Calculated properties

r2SCAN on HSE06 geometries gives the hydrogen-hydrogen pair (H<sub>i</sub>–H<sub>i</sub>) in monoclinic ZrO<sub>2</sub> in P2<sub>1</sub>/c, #14 (charge -1, spin 1/2, about C1 symmetry, nucleus: Zr with 7 O at 2.04 to 2.31 Å, 4.01 Å from the atom with the most spin) (remark: not checked against measurements; this charge is never the stable one) a C<sub>Q</sub>(⁹¹Zr) of -26.8 MHz.